DFT results

PBEsol predicts that the band of the Si-O stretch of O bonded to Hf and Si (mixed with the Hf-O stretch of O bonded to Hf and Si; one mode per cell) at the reacting site before the step Hf-O-H* + SiH(NMe2)3 → Hf-O-SiH(NMe2)2* + HNMe2 (earlier: HfCl4 binds at O-H and loses Cl as HCl, then H2O replaces the grafted group's Cl with OH, releasing HCl (three times)) on hydroxylated α-cristobalite SiO2(101) (single silanols, 4.9 OH/nm²) (1.6 nm² cell) (remark: not checked against measurements; rough, from few k-points) has an infrared band strength per cell, summed over the two in-plane axes of 33 km/mol.